r2SCAN+rVV10 predicts that ferroelectric orthorhombic (Pca2_1) Hf$_{0.5}$Zr$_{0.5}$O$_2$(111) sandwiched between short-circuited Rh(111) electrodes (6 cation planes thick, ordered alloy, fcc Rh strained to fit the film, abrupt single-domain model, polarization counted from cubic fluorite, with 1/2 O removed and 1/2 N added for each outermost cation at its top interface, polarized away from the top interface, at the interface that the polarization points away from) (remark: not checked against measurements) has a N(film)–Rh(electrode) contacts per unit interface area of 13.3 per nm², a minimum distance between N in the film and Rh in the electrode of 1.99 Å, a mean interfacial bond length between film N and electrode Rh of 2.04 Å, an O(film)–Rh(electrode) contacts per unit interface area of 4.4 per nm², a minimum distance between O in the film and Rh in the electrode of 2.17 Å and a mean interfacial bond length between film O and electrode Rh of 2.25 Å.